Simulation summary

Task: estimate the r2SCAN result for ThS in P6₃/mmc, #194.
Answer: phonon-limited resistivity at 300 K along the best direction 14.70 μΩ cm, ratio of the highest to the lowest resistivity by direction 2.83, phonon-limited resistivity at 77 K by Ziman's formula in r2SCAN 4.85 μΩ cm, rise of the phonon-limited resistivity with temperature at 300 K in r2SCAN 0.356 % per K, Drude lifetime of the electrons at 300 K in r2SCAN 13.9 fs and plasma energy in r2SCAN 3.70 eV

Task: estimate the PBEsol result for Ca₄LaN₃ in R3̄m, #166.
Answer: phonon-limited resistivity at 300 K along the best direction 12.02 μΩ cm, ratio of the highest to the lowest resistivity by direction 37.06, phonon-limited resistivity at 77 K by Ziman's formula 1.76 μΩ cm, rise of the phonon-limited resistivity with temperature at 300 K 0.40 % per K, Drude lifetime of the electrons at 300 K 51.5 fs and plasma energy in PBEsol 2.31 eV

Q: What does PBEsol give for Y2Ni2In in Cmmm?
A: The phonon-limited resistivity at 300 K along the best direction is 11.95 μΩ cm, the ratio of the highest to the lowest resistivity by direction is 3.51, the phonon-limited resistivity at 77 K by Ziman's formula is 3.18 μΩ cm, the rise of the phonon-limited resistivity with temperature at 300 K is 0.353 % per K, the Drude lifetime of the electrons at 300 K is 15.0 fs and the plasma energy in PBEsol is 4.28 eV.

Q: What does PBEsol give for NaBa₂Pt in R3̄m, #166?
A: The phonon-limited resistivity at 300 K along the best direction is 35.72 μΩ cm, the ratio of the highest to the lowest resistivity by direction is 1.18, the phonon-limited resistivity at 77 K by Ziman's formula is 9.49 μΩ cm, the rise of the phonon-limited resistivity with temperature at 300 K is 0.34 % per K, the Drude lifetime of the electrons at 300 K is 12.9 fs and the plasma energy in PBEsol is 3.09 eV.